Computed values

Calculations on the (010) surface plane of Sc2CuGa2 [C2/m] (slab thickness = 4.1 Å) with PBEsol yield a vacuum work function of 3.98 eV.

Calculations on a (110) surface slab of Sc2FePt (thickness ≈ 11 Å, Co substituted for the outermost Fe) with PBEsol yield a vacuum work function of 3.96 eV.

With HISS, we obtain for the (010) surface plane of CaZr5N6 [C2/m] (slab thickness = 9.7 Å) a vacuum work function of 2.50 eV.

With r²SCAN, we obtain for the (010) surface of Au2AgIn2 [Pmmn] (9.3 Å film) (remark: doubtful) a vacuum work function of 4.32 eV.